With a mean-field microkinetic model on r2SCAN+rVV10//rev-vdW-DF2 (worse than guessing on published processes), we obtain for thermal ALD of Ir on Ir(111) from Ir(acac)(CO)2, then AlH3(N(CH3)3) (doses: 10 Pa for 2 s then 100 Pa for 10 s, with 5 s purges, acac: acetylacetonate) (remark: this model missed its lab check; the model has no sink for the precursor's carbon, so any that stays limits growth; no growth of Ir, with solid C favoured; that may be false, as this functional puts deposition too far uphill) a net growth per cycle (GPC) of Ir at 100 °C of 0.00 atoms/nm².